Simulation summary

Within r2SCAN+rVV10, the (2 0 -1) surface of monoclinic antimony trisulfide (Sb2S3) in C2/m (SbS termination above SbS and S, from the bulk band edges) is found to have an electron affinity of 3.73 eV.
Within HSE06, the monoclinic Cu6S8Se4Sn3Zn3 (0 1 0) surface in Cm (Cu6S6 termination above Zn3Sn3Se4S2, from the bulk band edges) is found to have an electron affinity of 5.15 eV.
The (0001) surface of 1T-PtS2 in P-3m1 (ending in S over Pt, from the bulk band edges) was studied in r2SCAN+rVV10, where its electron affinity equals 5.07 eV.
the orthorhombic Bi3NbO7 (0 0 1) surface in C2221 (O termination above O and BiNb, from the bulk band edges) was studied in HSE06, where its electron affinity equals 3.25 eV.